Simulation summary

r²SCAN run on Ti2GaB3 (Imm2) (remark: doubtful: the cell and its end members may not have kept one structure) finished: energy of mixing ΔE_mix (reference states: TiB₂ and TiGa₂, both in space group P6/mmm) = 316.0 meV atom⁻¹